{"compound": "amorphous InGaZnO4", "system": "In atom (with a share of the trapped electrons; neighbours O at 2.07, 2.19, 2.33 and 2.43 Å; nearest metal In at 2.92 Å; 2.65 Å from the defect) at interstitial H (charge -1; as a hydroxyl; nearest metals Zn at 2.4 Å, Ga at 2.6 Å, In at 2.6 Å, In at 2.9 Å and Zn at 3.2 Å)", "method": "r²SCAN", "remark": "such values missed their lab check, which had only other elements; a learned potential made the glass; it may ionize in a larger cell; metals trap two of the electrons, and in HSE06 such forms are almost never as stable as charge +1; includes a lasting rearrangement of the glass", "¹¹⁵In NQCC (C_Q) [MHz]": -346, "quadrupole asymmetry parameter η": 0.26}
{"compound": "amorphous mixed oxide of indium, gallium and zinc in the atomic proportions 10:1:1", "system": "In atom (bonded to 6 O; 2.65 Å from the defect) at an O vacancy holding two H (charge +2; as one H on metal and a hydroxyl; the missing O was bonded to 4 In; nearest metals In at 2.1 Å, In at 2.2 Å, In at 2.3 Å, In at 2.3 Å and In at 3.4 Å)", "method": "LAK on r2SCAN geometries", "remark": "such values missed their lab check, which had only other elements; a learned potential made the glass", "¹¹⁵In NQCC (C_Q) [MHz]": 194}
{"compound": "amorphous oxide of In and Zn in the atomic ratio 1:1", "system": "In atom (with a share of the trapped electrons; neighbours O at 2.09, 2.10, 2.14 and 2.19 Å; nearest metal In at 2.95 Å; 3.92 Å from the defect) at interstitial H (charge -1; as a hydroxyl; nearest metals In at 2.6 Å, In at 2.6 Å, Zn at 2.7 Å, In at 2.7 Å and In at 2.9 Å)", "method": "r²SCAN", "remark": "such values missed their lab check, which had only other elements; a learned potential made the glass; it may ionize in a larger cell; metals trap two of the electrons, and in HSE06 such forms are almost never as stable as charge +1", "¹¹⁵In NQCC (C_Q) [MHz]": 265, "quadrupole asymmetry parameter η": 0.77}
{"compound": "amorphous mixed oxide of indium, gallium and zinc in the atomic proportions 3:1:2", "system": "In atom (bonded to 6 O; 3.50 Å from the defect) at interstitial H (charge -1; as H on metal; nearest metals Ga at 1.7 Å, In at 1.9 Å, Zn at 2.2 Å, Ga at 3.0 Å and In at 3.4 Å)", "method": "LAK on r2SCAN geometries", "remark": "such values missed their lab check, which had only other elements; a learned potential made the glass; the structure isn't a minimum in HSE06; usually not the lowest form at this charge", "¹¹⁵In NQCC (C_Q) [MHz]": -168}
{"compound": "amorphous oxide of In and Ga in the atomic ratio 1:1", "system": "In atom (neighbours O at 2.06, 2.07, 2.12, 2.14 and 2.34 Å; nearest metal Ga at 3.19 Å; 2.56 Å from the defect) at interstitial H (charge +1; as a hydroxyl; nearest metals Ga at 2.4 Å, In at 2.6 Å, In at 2.6 Å, In at 2.9 Å and In at 3.2 Å)", "method": "HSE06 on r2SCAN geometries", "remark": "such values missed their lab check, which had only other elements; a learned potential made the glass", "¹¹⁵In NQCC (C_Q) [MHz]": -259, "quadrupole asymmetry parameter η": 0.53}
{"compound": "amorphous mixed oxide of indium, gallium and zinc in the atomic proportions 3:1:1", "system": "In atom (bonded to 4 O; to 5 O without the defect; 2.71 Å from the defect) at an O vacancy (charge 0; the missing O was bonded to 3 In and 1 Ga; nearest metals Ga at 1.6 Å, In at 1.8 Å, In at 2.4 Å, In at 2.7 Å and In at 3.4 Å)", "method": "r²SCAN", "remark": "such values missed their lab check, which had only other elements; a learned potential made the glass", "¹¹⁵In NQCC (C_Q) [MHz]": 258, "quadrupole asymmetry parameter η": 0.13}
{"compound": "amorphous In-Ga oxide (In:Ga = 3:1)", "system": "In atom (bonded to 5 O and 1 H; to 6 O without the defect; 2.16 Å from the defect) at an O vacancy holding one H (charge +1; as H on metal; the missing O was bonded to 4 In; nearest metals In at 2.0 Å, In at 2.4 Å, In at 2.5 Å, In at 2.6 Å and In at 3.2 Å)", "method": "LAK on r2SCAN geometries", "remark": "such values missed their lab check, which had only other elements; a learned potential made the glass", "¹¹⁵In NQCC (C_Q) [MHz]": 169}